DFT results

Q: What does PBE+U give for cubic Eu4NiGa12 (Im-3m)?
A: The net magnetic moment μ is 0.00 μ_B/atom.

Q: What does PBEsol give for trigonal GaAlNP (P3m1)?
A: The volume per atom is 15.4 Å3/atom.